Computed values

With PBEsol+DMFT, we obtain for CoNiMn$_{2}$ [P4/mmm] a calculated band gap of 0.00 eV.
Calculations on MgTiSe3 [R-3] (on the lattice of MgSiSe3) with HSE06 yield a calculated band gap of 1.06 eV.
Calculations on KLiO [F-43m] (lattice fixed to that of LiAgO) with SOGGA yield a calculated direct gap E$_{g}$,dir of 4.194 eV.
With PBEsol, we obtain for Al$_{3}$B$_{2}$As$_{5}$ [R3m] ((10-10) in-plane biaxial strain of +2.4%) a volume of 19.7 Å3/atom.
Calculations on ordered Rb$_{2}$S$_{0.5}$Se$_{0.5}$ [P4/mmm] with r²SCAN yield a volume of 41.3 Å3/atom.
With HSE06, we obtain for PbGeTe$_{4}$ [I422] a calculated band gap of 0.00 eV.
Calculations on Pd$_{3}$HgO$_{6}$ [Cmmm] with r²SCAN yield a volume of 11.7 Å3/atom.
With PBEsol, we obtain for In3Al2AsSb4 [R3m] (at 1.5 GPa) a softest optical mode frequency at q = 0 (negative if unstable) of 25.25 cm-1.